DFT results

Formula, Symmetry, System, Method, Remark, Defect formation energy [eV]
HfZr3TiN5, R3m, "neutral N vacancy (site 1 of 5), 40-atom host supercell, chemical potentials taken from the elemental phases", r2SCAN+SOC, doubtful: it includes the strain energy of another functional's geometry, 3.53
Hf4SeS3Te4, -, "neutral Te vacancy (site 2 of 2) in a sheet, 36-atom host supercell, chemical potentials taken from the elemental phases", DFT (PBE), doubtful: it includes the strain energy of another functional's geometry, 2.11